DFT results

a-InGaZnO$_{4}$ model prepared by cooling at 3 K/ps, In atom (bonded to 5 O and 1 H; to 6 O without the defect; 2.06 Å from the defect) at an O vacancy holding one H (charge +1; as H on metal; the missing O was bonded to 2 In and 1 Zn; nearest metals Zn at 1.8 Å, In at 2.1 Å, In at 2.1 Å, Ga at 3.3 Å and Zn at 3.5 Å)
functional: r2SCAN
remark: not checked against measurements; a learned potential made the glass; without the cell's charged background, about 0.2 eV higher per unit of positive charge; with the core hole its sign may differ
In 1s binding energy shift in the initial-state approximation, relative to the In mean in the pristine film: 0.48 eV
In 1s binding energy shift in the initial-state approximation, relative to the same atom without the defect: 0.68 eV

amorphous indium gallium zinc oxide with an atomic ratio of In:Ga:Zn = 4:1:1, In atom (bonded to 6 O; 3.04 Å from the defect) at interstitial H (charge -1; as H on metal; nearest metals Zn at 1.6 Å, In at 1.8 Å, In at 3.0 Å, Ga at 3.2 Å and In at 3.2 Å)
functional: r2SCAN
remark: not checked against measurements; a learned potential made the glass; usually not the lowest form at this charge; without the cell's charged background, about 0.2 eV higher per unit of positive charge; with the core hole its sign may differ
In 1s binding energy shift in the initial-state approximation, relative to the In mean in the pristine film: -0.81 eV
In 1s binding energy shift in the initial-state approximation, relative to the same atom without the defect: -0.01 eV

amorphous In-Ga oxide (In:Ga = 3:1), In atom (with a share of the trapped electrons; neighbours O at 2.13, 2.21, 2.29 and 2.49 Å; nearest metal In at 2.88 Å; 2.21 Å from the defect) at an O vacancy (charge 0; the missing O was bonded to 3 In and 1 Ga; nearest metals In at 1.9 Å, In at 2.2 Å, In at 2.5 Å, Ga at 3.1 Å and Ga at 3.5 Å)
functional: r2SCAN
remark: not checked against measurements; a learned potential made the glass; it may ionize in a larger cell; includes a lasting rearrangement of the glass; with the core hole its sign may differ
In 1s binding energy shift in the initial-state approximation, relative to the In mean in the pristine film: 0.34 eV
In 1s binding energy shift in the initial-state approximation, relative to the same atom without the defect: 0.06 eV

amorphous indium gallium zinc oxide with an atomic ratio of In:Ga:Zn = 2:1:1, In atom (bonded to 5 O; 3.90 Å from the defect) at an O vacancy holding two H (charge 0; as two H on metals; the missing O was bonded to 1 In, 1 Ga and 2 Zn; nearest metals In at 1.9 Å, Ga at 2.0 Å, Zn at 2.1 Å, Zn at 2.2 Å and Zn at 3.6 Å)
functional: r2SCAN
remark: not checked against measurements; a learned potential made the glass; with the core hole its sign may differ
In 1s binding energy shift in the initial-state approximation, relative to the In mean in the pristine film: 0.14 eV
In 1s binding energy shift in the initial-state approximation, relative to the same atom without the defect: 0.04 eV